formula, space group, case, functional, remark, ²⁷Al CQ [MHz], integrated spin magnetization in the atom's Voronoi volume [electrons]
alpha-Al2O3, R-3c, "interstitial Fe, charge -1, spin 1/2, about C1 symmetry, nucleus: Al with 6 O at 1.84 to 1.98 Å and 1 Fe at 2.26 Å, 2.26 Å from the atom with the most spin", r2SCAN on HSE06 geometries, this charge is never the stable one, -9.01, 0.002